Simulation summary

RPA@r2SCAN gives ZnHfO3 (space group R3c) a formation energy of -2.9 eV per atom.
PBEsol gives Ni₃PtFe₂Mn₄ (space group P4mm, #99) a formation energy of 0.0 eV per atom.
r2SCAN gives AlCu₄Ni₂ (space group R3m, #160) a formation energy of 0.0 eV per atom.
r2SCAN+SOC gives Al₂Cu₂Pt (space group P3m1, #156) (remark: doubtful: it includes the strain energy of another functional's geometry) a formation energy of -0.5 eV per atom.
r2SCAN predicts that TiNiLa₂O₆ (space group P2₁/c, #14) has a formation energy of -3.2 eV per atom.
BLYP gives CuYCaTe₃ (space group P2₁/m, #11) (remark: doubtful: it includes the strain energy of another functional's geometry) a formation energy of -1.2 eV per atom.
r2SCAN+rVV10 gives an ultrathin sheet of ordered GaTe₀.₅Se₀.₅ (space group C2/m, #12) (1 layer) a formation energy of -0.5 eV per atom.
r2SCAN+D3(BJ)+SOC gives ordered Mg₀.₅Cd₀.₅Te (space group I-42d, #122) a formation energy of -0.8 eV per atom.